Computed values

Rb5AgO2Te in P4/mmm / SevenNet-l3i5 (machine-learned potential) / ΔHf -0.99 eV/atom
InAsO4 in I41/amd / LDA / ΔHf -1.62 eV/atom; vs lab value: InAsO4 (phase not stated): formation enthalpy -233.8 kcal/mol (298 K)
LaHf2Ni in P4/mmm, no. 123 / BEEF-vdW / lowest optical phonon frequency at Γ (imaginary shown as negative) 52.38 cm-1
ordered Mg0.5Zn0.5SiSb1.5P0.5 in P1, no. 1, +1.6% [001] uniaxial strain / r²SCAN / volume per atom 26.5 Å^3/atom